Computed values

Crystal & Space group & System & Functional & Remark & Result \\
\hline
monoclinic Au2CoNiSn4 & P2/m & - & PET-OMat-S (machine-learned potential) & - & formation energy -0.2 eV per atom \\
rhombohedral N2ScY & R-3m & - & PET-OMat-S (machine-learned potential) & - & energy relative to the P4/mmm order -30.81 meV/atom \\
tetragonal CsP2Ti2 & I4/mmm & - & GGA-PBEsol & - & density of states within about 0.2 eV of the Fermi level 0.633 states/eV per atom \\
orthorhombic ordered Zr0.5Ti0.5WSi2 & Pmm2 & +1% biaxial strain in (100), no Poisson relaxation & LDA & - & density of states within about 0.2 eV of the Fermi level 0.428 states/eV per atom; energy relative to the unstrained cell 4.087 meV/atom; mean in-plane stress, positive in tension 4.356 GPa \\
tetragonal N8Si5Zr & I-4 & +1.5% biaxial strain in (001), no Poisson relaxation & LDA & doubtful & energy relative to the unstrained cell 7.675 meV/atom \\
tetragonal AsO4Sc & I-4 & - & GGA-PBE & - & lowest optical phonon at the zone centre (negative if imaginary) 60.38 cm⁻¹ \\
tetragonal LuPb2 & I4/mmm & - & GGA-PBE & - & density of states within about 0.2 eV of the Fermi level 0.878 states/eV per atom; Drude plasma energy (mean over directions) 6.523 eV; Drude plasma energy (in the basal plane) 6.925 eV; Drude plasma energy (along c) 5.635 eV; resistivity times mean free path, ρλ (mean over directions) 8.611 10⁻¹⁶ Ω m²; resistivity times mean free path, ρλ (in the basal plane) 7.845 10⁻¹⁶ Ω m² \\
monoclinic ordered Ge1.5Si1.5N4 & Pm & under 2 GPa & revPBE & - & calculated band gap 3.5 eV \\
hexagonal AgIn2Ni3 & P-6m2 & - & MACE-MPA-0 (machine-learned potential) & - & bulk modulus 91 GPa \\
hexagonal IPRu & P-6m2 & - & optB88-vdW & - & formation energy 0.1 eV per atom \\
monoclinic ordered Hf0.5Zr0.25Ti0.25O2 & P2 & - & PBE+U & doubtful & hole mass (harmonic mean over directions) 3.040 m_e \\
rhombohedral CoHf2NiSi2 & R3m & - & LDA & doubtful: it includes the strain energy of another functional's geometry & formation energy -0.8 eV per atom \\
orthorhombic LaNaO6Ti2 & Amm2 & -2.4% equibiaxial strain in (010) & GGA-PBEsol & - & volume 11 Å³ per atom \\
trigonal Al2B2N3P & P3m1 & - & PBE+D3(BJ) & - & density of states within about 0.2 eV of the Fermi level 0.069 states/eV per atom \\
rhombohedral N2SiZn & R-3m & - & optB88-vdW & - & elastic Debye temperature 727.2 K \\
trigonal AgAuCuSn & P3m1 & -2% equibiaxial strain in (0001) & LDA & - & density of states within about 0.2 eV of the Fermi level 0.413 states/eV per atom; mean Fermi velocity 9.004 10⁵ m/s \\